DFT results

Q: What does r²SCAN give for Ru₂CuPtO₈ (Immm, No. 71) ((100) in-plane biaxial strain of -0.5%) (remark: without LO-TO splitting)?
A: The highest zone-center phonon frequency is 744 cm-1.

Task: estimate the RS-DDH result for KInO₂ (R3m, No. 160) (constrained to the KScO₂ lattice).
Answer: calculated band gap 4.92 eV

Task: estimate the r²SCAN result for Hg₂STe (I-42d, No. 122) (remark: without LO-TO splitting).
Answer: highest zone-center phonon frequency 247 cm-1

Task: estimate the HSE result for VGa (Cmcm, No. 63) ((001) in-plane biaxial strain of -1.5%) (remark: without LO-TO splitting).
Answer: highest zone-center phonon frequency 341 cm-1

Q: What does r²SCAN give for Ba₂AgO₂Br (R-3m, No. 166)?
A: The calculated smallest direct gap is 3.046 eV.

Q: What does r²SCAN give for ZnPt2Ga (I4/mmm)?
A: The calculated band gap is 0.00 eV.

Q: What does r²SCAN give for Sr₂CdAsSb (Cmc2₁, No. 36) ((010) plane strained biaxially by +1.5%, remaining dimensions unchanged) (remark: without LO-TO splitting)?
A: The highest zone-center phonon frequency is 159 cm-1.

Q: What does HSE give for HfNi₅ (Cmmm, No. 65) (constrained to the HfPd₅ lattice)?
A: The calculated band gap is 0.00 eV.

Task: estimate the GGA-PBEsol result for MnFeIr₂ (I-4m2, No. 119) (remark: doubtful).
Answer: lowest optical phonon at the zone centre (negative if imaginary) 130.1 cm⁻¹

Q: What does PET-MAD-S 1.6 (machine-learned potential) give for Ba3Sr3Zn2 (Immm)?
A: The shear modulus (Hill average) is 8.73 GPa, the Young's modulus (Hill average) is 21.30 GPa, the highest zone-centre vibration of the computed cell is 104.1 cm⁻¹, the energy of mixing from Sr3Zn and Ba3Zn in the P4/mmm structure is 3.563 meV/atom, the Poisson's ratio (Hill average) is 0.220 and the longitudinal speed of sound in a polycrystal is 2.545 km/s.

Q: What does LDA (VWN) give for Y₂Cu₂Ga (Cmmm, No. 65)?
A: The density of states within about 0.2 eV of the Fermi level is 0.730 states/eV per atom.

Q: What does GGA-PBEsol give for Ca₃AsBrCl₂ (P4/mmm, No. 123)?
A: The elastic Debye temperature is 322.8 K.

Task: estimate the GGA-PBEsol result for BaMgTl₂Cl₆ (R-3, No. 148).
Answer: mean electron effective mass 0.81 m_e

Q: What does LDA+SOC give for HgCd3Te4 (Amm2)?
A: The lowest optical phonon at the zone centre (negative if imaginary) is 23.35 cm⁻¹.

Q: What does GGA-PBEsol give for CdSiPBi (I2₁2₁2₁, No. 24) (uniaxial strain ∥ [010]: +2.4%, transverse dimensions constant)?
A: The lowest optical phonon at the zone centre (negative if imaginary) is 33.89 cm⁻¹.

Task: estimate the CAM-B3LYP result for Sr₃Ag₂Mg₂P₄ (P-3m1, No. 164) ((10-10) in-plane biaxial strain of -2%).
Answer: calculated smallest direct gap 3.881 eV, energy relative to the unstrained cell 8.153 meV/atom and mean in-plane stress, positive in tension -2.691 GPa

Task: estimate the HSE result for Ag2In2SeS3 (C2).
Answer: lowest optical phonon at the zone centre (negative if imaginary) 34.86 cm⁻¹

Task: estimate the r²SCAN result for Cs₂SrPb₂Se₄ (C2/m, No. 12) ((001) in-plane biaxial strain of -1.5%).
Answer: energy relative to the unstrained cell 2.184 meV/atom and mean in-plane stress, positive in tension -0.644 GPa

Task: estimate the CHGNet 0.3.0 (machine-learned potential) result for MoB3 (R-3m) (+0.8% biaxial strain in the (0001) plane) (remark: without LO-TO splitting).
Answer: highest zone-center phonon frequency 729 cm-1

Task: estimate the r²SCAN result for ScGaAl2N4 (P3m1).
Answer: volume 11.7 Å³/atom

Q: What does r²SCAN give for RuGe₂ (I4/mcm, No. 140)?
A: The density is 8.791 g/cm³, the mean distance to the nearest neighbour is 2.542 Å, the lattice constant a is 5.797 Å, the lattice constant c is 5.538 Å and the mean distance from the Ge site to its 15 nearest neighbours is 2.992 Å.

Task: estimate the GGA-PBEsol result for Be₂CdHgTe₄ (I-4, No. 82).
Answer: hole mass (harmonic mean over directions) 0.291 m_e, shear modulus (Hill average) 24.20 GPa, Young's modulus (Hill average) 62.54 GPa, elastic constant C11 74.18 GPa and elastic constant C12 40.50 GPa

Task: estimate the LDA result for CuSCO3F3 (R-3).
Answer: mean electron effective mass 1.03 m_e

Task: estimate the PET-MAD-S 1.6 (machine-learned potential) result for Ga4NSb3 (Pmm2) (remark: without LO-TO splitting).
Answer: highest zone-center phonon frequency 543 cm-1